compound & symmetry & case & functional & result \\
\hline
Zn2SnS4 & I-42m & electrons & r2SCAN + spin-orbit coupling & peak relaxation-time-normalized power factor at 300 K with S at least 100 μV K⁻¹ in absolute value 2.1 ×10¹⁰ W/(m K² s); peak relaxation-time-normalized power factor at 600 K with S at least 100 μV K⁻¹ in absolute value 5.5 ×10¹⁰ W/(m K² s); peak relaxation-time-normalized power factor at 900 K with S at least 100 μV K⁻¹ in absolute value 20 ×10¹⁰ W/(m K² s) \\
famatinite (Cu₃SbS₄) & - & n-type conduction & HSE06 + spin-orbit coupling & maximum S²σ/τ at 300 K 6.1 ×10¹⁰ W/(m K² s); maximum S²σ/τ at 600 K 16 ×10¹⁰ W/(m K² s); maximum S²σ/τ at 900 K 27 ×10¹⁰ W/(m K² s) \\
α-potassium tetrabromozincate & - & n-type conduction & r2SCAN + spin-orbit coupling & Seebeck coefficient S at T = 600 K and doping concentration 1e+18 cm⁻³ -466 μV/K; Seebeck coefficient S at T = 600 K and doping concentration 1e+19 cm⁻³ -272 μV/K; Seebeck coefficient S at T = 600 K and doping concentration 1e+20 cm⁻³ -106 μV/K \\
Ca3MoO6 & P21/c & electrons & r2SCAN + spin-orbit coupling & maximum S²σ/τ at 300 K 13 ×10¹⁰ W/(m K² s); maximum S²σ/τ at 600 K 28 ×10¹⁰ W/(m K² s); maximum S²σ/τ at 900 K 33 ×10¹⁰ W/(m K² s) \\